DFT results

1. (111) L12 AlFe₃ surface, 10.4 Å thick film: DFT-PBEsol mean NN distance 2.485 Å, z_max − z_min of the slab's atomic positions 8.670 Å, shortest interatomic distance d_min 2.456 Å
2. (11-20) AlBN₂ surface (space group P3m1), 5.7 Å thick film: DFT-PBE mean NN distance 1.550 Å, z_max − z_min of the slab's atomic positions 4.675 Å, shortest interatomic distance d_min 1.450 Å
3. (11-20) CoAuSi₄ surface (space group R-3m), 3.9 Å thick film: DFT-PBE mean NN distance 2.290 Å, z_max − z_min of the slab's atomic positions 2.058 Å, shortest interatomic distance d_min 2.210 Å
4. γ-P3N5 (space group Imm2), (100) surface, 3.9 Å film: DFT-r2SCAN mean NN distance 1.556 Å, z_max − z_min of the slab's atomic positions 2.849 Å, shortest interatomic distance d_min 1.135 Å